First-principles data

At the r²SCAN level, a neutral tungsten antisite on the molybdenum site (site 4 of 4) in W5Mo7 [P2/m] (supercell of 24 atoms, under molybdenum-rich conditions) shows a formation energy of 0.0 eV.
At the r²SCAN+D3(BJ) level, a (001)-oriented surface of Sc2NO [C2/c] (4.4 Å slab) shows a density of states within about 0.2 eV of the Fermi level of 0.518 states/eV per atom.